Computed values

- Rb2TiO3 in Cmcm: HSE06, on the structure from r²SCAN, of the electrons alone, at long wavelengths HSE06 refractive index 1.757, HSE06-calculated refractive-index anisotropy Δn 0.134